DFT results

PBE+D3(BJ) predicts that tin(IV) oxide (SnO$_2$) in P6$_3$mc, #186 (+4.5% biaxial strain in the (0001) plane) (remark: doubtful) has an ε$_s$ of 13. In experiments on unstrained SnO2 (P42/mnm), the static permittivity is 12.5.
PBE+D3(BJ) gives SeTeW in P6$_3$mc, #186 (+0.75% biaxial strain in the (0001) plane) (remark: doubtful) an ε$_s$ of 16.
DFT (PBEsol) gives AlInN$_2$ in Cm, #8 (+1.5% biaxial strain in the (001) plane, other dimensions held) (remark: doubtful) an ε$_s$ of 11.
r2SCAN meta-GGA predicts that marcasite-type osmium diphosphide (remark: doubtful) has an ε$_s$ of 27.
DFT (PBE) gives orthorhombic perovskite scandium orthoaluminate (+1.2% biaxial strain in the (001) plane) an ε$_s$ of 21.
DFT (PBEsol) gives Sc3InN4 in C2/m an ε$_s$ of 45.
DFT-LDA gives CaSrTe$_2$ in R$\bar{3}$m, #166 an ε$_s$ of 12.
r2SCAN meta-GGA predicts that Ag$_3$Br$_2$I in P$\bar{3}$m1, #164 has an ε$_s$ of 14.
DFT-LDA predicts that potassium acid fluoride (KHF$_2$) in I4/mcm, #140 (+2.4% biaxial strain in the (110) plane) has an ε$_s$ of 6.
DFT (PBEsol) predicts that gallium monophosphide (GaP) in R$\bar{3}$m, #166 (+1% biaxial strain in the (11-20) plane) (remark: doubtful) has an ε$_s$ of 14. Experimentally, unstrained GaP (zincblende, F-43m) has a static permittivity of 11.1 (298 K).
r2SCAN+D3(BJ)-ATM gives wurtzite CdS in P63mc an ε$_s$ of 9. As measured, CdS (P63mc) has a static permittivity of 9.53 (300 K, for longitudinal acoustic mode).
DFT (PBE) gives BaPbTi2O6 in P4mm an ε$_s$ of 41.
PBE+D3(BJ) gives cadmium dichloride (CdCl$_2$) in R$\bar{3}$m, #166 (+1% uniaxial strain along [11-20]) an ε$_s$ of 7.
DFT (PBE) predicts that Al$_2$As$_2$GaSb in I$\bar{4}$m2, #119 (at 6 GPa) (remark: doubtful) has an ε$_s$ of 13.
DFT (PBEsol) gives rock-salt strontium monoxide (-1% uniaxial strain along [001]) an ε$_s$ of 19. In the lab, unstrained SrO (Fm-3m) shows a static permittivity of 13.
DFT-LDA predicts that elpasolite Cs2LiYCl6 in Fm-3m (at 6 GPa) has an ε$_s$ of 7.
DFT (PBEsol) predicts that Cd$_2$F$_6$Mg in P$\bar{3}$m1, #164 has an ε$_s$ of 15.
DFT (PBEsol) gives barium zinc fluoride (BaZnF$_4$) in Cmc2$_1$, #36 (+0.5% uniaxial strain along [100]) an ε$_s$ of 14.
r2SCAN meta-GGA gives wurtzite aluminium nitride in P6$_3$mc, #186 (+1.5% biaxial strain in the (0001) plane, other dimensions held) an ε$_s$ of 9. In the lab, unstrained AlN (2H, P63mc) shows a static permittivity of 8.5.
DFT-LDA gives anti-Ruddlesden-Popper Ca$_4$OP$_2$ (+0.75% biaxial strain in the (110) plane) (remark: doubtful) an ε$_s$ of 30.
PBE+D3 gives cubic aluminium arsenide an ε$_s$ of 11. As measured, it has a static permittivity of 10.06 (zincblende).
r2SCAN meta-GGA gives BrClLi$_2$ in P3m1, #156 (+2% biaxial strain in the (0001) plane, other dimensions held) an ε$_s$ of 5.
DFT (PBEsol) predicts that MgO$_2$Zn in P3m1, #156 (-2.25% biaxial strain in the (0001) plane, other dimensions held) has an ε$_s$ of 7.
DFT (PBE) predicts that InAl2P2As in P3m1 (+1.12% shear strain between [1-100] and [11-20]) (remark: doubtful) has an ε$_s$ of 12.